Simulation summary

* Zn2SeTe [P3m1, trigonal], (11-20) surface, 6.2 Å thick film: PBEsol electron affinity (EA) 3.52 eV
* lanthanum yttrium scandium oxide (La2YScO6) [R3, rhombohedral]: PW91 (remark: doubtful: it includes the strain energy of another functional's geometry) enthalpy of formation -3.59 eV per atom
* LiRh2Si2 [P4/mbm], Ge substituting for Si, 1 in 12: PET-OMAD-S (machine-learned potential) substitution energy E_sub 0.65 eV
* Co2B [I4/mcm], (101) surface, 8.1 Å film: LDA magnetic moment 0.63 μ_B/atom
* MoSeTe [P6_3mc, hexagonal], two-dimensional crystal, 1-layer slab: PBE+D3(BJ) (remark: doubtful) electron affinity (EA) 3.38 eV
* hafnium cobalt nickel silicide (HfCoNiSi2) [I-4m2, tetragonal], (100) surface, 7.5 Å thick film: PBEsol electronic density of states near the Fermi level (within about 0.2 eV) 0.783 states/eV per atom
* niobium vanadium carbide (NbVC) [P3m1, trigonal], (11-20) surface, 7.5 Å thick film: r2SCAN surface energy 3.22 J/m²
* RuWO5 [Amm2], (010) surface, 5.9 Å film: LDA electronic density of states near the Fermi level (within about 0.2 eV) 0.474 states/eV per atom
* Cd3ZnS2Se2 [Pm, monoclinic]: PBE unit-cell parameter a 7.283 Å, unit-cell edge length b 4.201 Å, length of lattice vector c 7.306 Å
* Sn4PbGeTe6 [C2/m, monoclinic]: PET-OMat-S (machine-learned potential) B_0 37 GPa
* NaLiAsPN4 [I-4, tetragonal], neutral missing Li atom (v_Li), cell size N_atoms = 32: r²SCAN+D4 net spin magnetisation per cell 1 μ_B, largest local magnetic moment (spin contribution) 0.100 μ_B
* breithauptite (NiSb) [P63/mmc], (10-10) surface, 10.2 Å film: LDA surface energy 1.11 J/m²
* gallium aluminum phosphide (Ga2AlP3) [P3m1, trigonal], (11-20) surface, 5.8 Å thick film: PBEsol surface energy 0.97 J/m²
* Ge7Si [P3m1, trigonal], Ga replacing Si (Ga_Si) (site 2 of 2), 1 of 6 replaced: PBEsol unit-cell parameter a 3.986 Å, length of lattice vector c 26.27 Å, ⟨d⟩ from the doped site to its 4 NNs 2.449 Å, per-atom volume change ΔV/V_0 0.303 %
* In2Ga3P2As3 [Imm2, orthorhombic], (010) surface, 8.1 Å thick film: PBEsol computed E_g (direct) 0.955 eV
* dinickel boride (Ni2B) [I4/mcm, tetragonal], Ga replacing B (Ga_B), Ga doping level: 12.5%: r2SCAN electronic density of states near the Fermi level (within about 0.4 eV) 0.655 states/eV per atom
* RuIrCo [P3m1]: PBE magnetic moment 0.45 μ_B/atom
* NaCl-type rubidium bromide, (110) surface, 14.5 Å thick film: PBE0@PBE electron affinity (EA) 1.09 eV
* barium zinc arsenide (BaZn2As2), (101) thin film, ~12 Å thick, indexed on the ordered crystal's axes: PBE computed bandgap energy 0.40 eV
* In2GaAl3SbAs5 [Cm]: PET-OMat-S (machine-learned potential) isotropic shear modulus μ (Hill approximation) 31.75 GPa, VRH-averaged elastic modulus E 80.00 GPa, frequency of the highest optical mode at Γ in the computed cell 334.5 cm-1, formation energy referenced to the Cm phases of In2GaAl3Sb6 and In2GaAl3As6 10.32 meV/atom, ν (Hill average) 0.260, H_V (empirical estimate) 4.795 GPa
* GeSi2N4 [P2_1/m, monoclinic], neutral missing Si atom (v_Si) (site 2 of 2), supercell size: 28 atoms, reference: pure elements: PET-OMat-S (machine-learned potential) defect formation enthalpy ΔH_f 11.23 eV
* rutile (titanium(IV) oxide), (101) surface, 12.5 Å thick film: PBE surface energy 0.98 J/m²; vs measured: TiO2 (rutile, P42/mnm): mean surface energy 2.2 J/m² (surface enthalpy)
* Cd2SSe [P3m1], (11-20) surface, 8.4 Å film: PBEsol electron affinity (EA) 4.27 eV
* diantimony tritelluride (Sb2Te3) [Pnma, orthorhombic]: PBE+D3(BJ) hole conductivity effective mass (directional harmonic mean) 1.334 m_e; vs measured: Sb2Te3 (trigonal, R-3m): hole mass 0.34 m_e (density-of-states)